Computed values

Formula & Space group & Method & Enthalpy of formation [eV/atom] \\
\hline
Rh2Se3O9 & P6_3/m, hexagonal & r²SCAN & -0.78 \\